DFT results

| Compound | Space group | Theory | Remark | Enthalpy of mixing ΔH_mix from the C2/c end members Nb₂O₅ and Ta₂O₅ [meV per atom] |
|---|---|---|---|---|
| TaNbO₅ | P1̄, no. 2 | WC | doubtful: it includes the strain energy of another functional's geometry | 1.128 |